At the r²SCAN level, Sc₄Pt₂AgAu (R3̄m) shows a quadrupole coupling size (Au) of 18.8 MHz and a highest NQR line (Au) of 9.38 MHz.

At the r2SCAN+rVV10 level, the 197Au Mössbauer spectrum of Y5AuTe4 (I4/m) shows a quadrupole splitting (Au) of -1.94 mm/s, a field gradient Vzz (Au) of -18.2 ×10²¹ V/m² and a field gradient's asymmetry (Au) of 0.00.

According to r²SCAN, CsMo₆Se₇ (R3̄) has a shear modulus of 10.0 GPa, a Young's modulus of 27.3 GPa and a universal anisotropy index of 11.

According to r²SCAN, CeAu₄Zn₂ (I4/mmm) has a field gradient Vzz (Au) of 13.7 ×10²¹ V/m², a field gradient's asymmetry (Au) of 0.56, a quadrupole coupling size (Au) of 181 MHz and a highest NQR line (Au) of 94.8 MHz.

At the r2SCAN with spin–orbit coupling level, FeNi₁₂Ga₃ (P4/mmm) shows a magnetic anisotropy constant of -0.052 MJ/m³ and a magnetic anisotropy energy of -0.0095 meV per magnetic atom.

At the r²SCAN level, a RuTa/amorphous SiO₂ stack (remark: a learned potential made the glass) shows a unrelaxed work of separation of 1.635 J/m².

At the r²SCAN level, the 197Au nuclear gamma resonance (NGR) spectrum of La₂Rh₂AuSi₃ (Amm2) shows a quadrupole splitting (Au) of 5.16 mm/s, a field gradient Vzz (Au) of 48.5 ×10²¹ V/m² and a field gradient's asymmetry (Au) of 0.11.

At the r2SCAN with spin–orbit coupling level, Ba2ZnBiAs (P21/m) (remark: The undoped crystal's own electrons and holes change the coefficient by 10 μV/K or more up to 10¹⁸ per cm³ at 600 K and up to 10¹⁹ at 900 K, and the second set's often at heavier doping and lower temperature too. Those values hang on the gap, and on giving electrons and holes the same relaxation time. r2SCAN usually makes a gap too narrow. HSE06 gives these bands a gap of 0.57 eV) shows a undoped Seebeck coefficient (second, 300 K) of -40 μV/K.

According to r²SCAN, Hf₃O₃N₂ (Cm) has an electron polaron mass of 2.4 m_e.

According to r2SCAN+rVV10 with HSE06 band edges, the 2D heterostructure Bi₂Te₃/ZrNI has an electron barrier from the lower sheet into the upper of -0.891 eV.

At the G0W0@HSE06 level, zircon-type NdVO₄ (single point on the r2SCAN geometry) (remark: 4f levels left out) shows a theoretical band gap of 5.3 eV. Measurements on NdVO4 (I41/amd) find an optical gap of 3.72 eV (zircon, single crystal, 298 K, direct, from Urbach-edge fit, optical absorption).

At the r2SCAN+rVV10 level, Rb₃OsCl₈ (P6₃mc) shows a quadrupole coupling size (Os) of 112 MHz and a highest NQR line (Os) of 56.1 MHz.

At the r2SCAN with HSE06 band edges level, an Al-on-Hf substitution (Al_Hf) in CeHf₃O₈ (P1) (1a position (0.48, 0.51, 0.95), optimal growth conditions for forming this defect) shows a formation energy with Fermi level in mid gap of 1.68 eV.

According to r²SCAN, Cs₂B₁₂Cl₁₂ (R3̄) (T/K = 300) has a four phonon percent of heat carrying phonons scattering of 20 and a tunnelling percent of conductivity of 45.

At the r2SCAN+rVV10 level, the 197Au nuclear gamma resonance (NGR) spectrum of RbAu₂SbSe₄ (I222) shows a quadrupole splitting (Au) of -4.52 mm/s, a field gradient Vzz (Au) of -42.3 ×10²¹ V/m² and a field gradient's asymmetry (Au) of 0.23.

At the r2SCAN+rVV10 level, hexagonal InN(0001)A on a β-YSF(0001) substrate shows an interface dipole of -0.95 eV.

At the r²SCAN level, NiMn₄O₈ (C2/m) shows a Curie Weiss temperature of -99 K.

At the r2SCAN+rVV10 level, ZrSe₂ (P6₃mc) (T/K = 300) shows a median speed (heat carriers) of 2.6 km/s.

According to r2SCAN+U, CaYMo2O8 (I-4) (at 300 K) has a median speed (heat carriers) of 3.0 km/s.

According to r2SCAN with spin–orbit coupling, Cr₂FeB₂ (Immm) has a magnetic anisotropy constant of 0.083 MJ/m³ and a magnetic anisotropy energy of 0.0077 meV per magnetic atom.

At the r²SCAN level, Sc₄CoIr₂ (R3̄m) shows a quadrupole coupling size (Ir) of 14.8 MHz and a highest NQR line (Ir) of 7.80 MHz.

At the r2SCAN+rVV10 with HSE06 band edges level, grossite CaAl₄O₇(111̄)/tetragonal Bi₂O₂Se(103) shows a conduction offset (film less substrate) of 2.73 eV.

At the r²SCAN level, K3MoO3(PO4) (C2/m) (at 300 K) shows a four phonon percent of heat carrying phonons scattering of 17 and a tunnelling percent of conductivity of 34.

At the r2SCAN+rVV10 shifted to the HSE06 gap level, RbAuI₃ (C2/m) shows a refractive index at 589 nm of 1.69.

According to r2SCAN with spin–orbit coupling, Ti6Fe5Zn (Immm) has a magnetic anisotropy constant of 0.054 MJ/m³ and a magnetic anisotropy energy of 0.011 meV per magnetic atom.

According to r2SCAN+U, Rb₂MgCrF₆ (I4/mmm) has a mean electron effective mass of 4.50 m_e.

At the r²SCAN level, the 193Ir nuclear gamma resonance (NGR) spectrum of IrPd₂Zn₄ (I4/mmm) shows a quadrupole splitting (Ir) of 1.89 mm/s, a field gradient Vzz (Ir) of 12.2 ×10²¹ V/m² and a field gradient's asymmetry (Ir) of 0.00.

According to HSE06, a Sb-on-Ge substitution (Sb_Ge) in Cu₂CdGeSe₂S₂ (C2) has a transition level above valence band (+1/0) of 0.81 eV, a transition level below conduction band (+1/0) of 0.39 eV, a transition level above valence band (0/-1) of 1.10 eV and a transition level below conduction band (0/-1) of 0.10 eV.

According to r²SCAN, the 197Au nuclear gamma resonance (NGR) spectrum of SrCaAuSi₃ (Fmmm) has a quadrupole splitting (Au) of 4.19 mm/s, a field gradient Vzz (Au) of 39.5 ×10²¹ V/m² and a field gradient's asymmetry (Au) of 0.04.

According to r²SCAN, Y₃Fe₂CoNi₆ (R3̄m) has a spin polarisation at Fermi level of -29 %.

At the r2SCAN+U+rVV10 level, KHgCo2Cl8 (P-1) shows a field gradient Vzz (Hg) of 8.56 ×10²¹ V/m² and a field gradient's asymmetry (Hg) of 0.59.

According to r2SCAN shifted to the HSE06 gap, FeCr₂Se₄ (C2/m) has a theoretical onset above band gap of 0.22 eV, a direct absorption at 589 nm of 17 per μm and an efficiency of an ideal solar cell 0.5 μm thick by direct absorption of 26.1 %.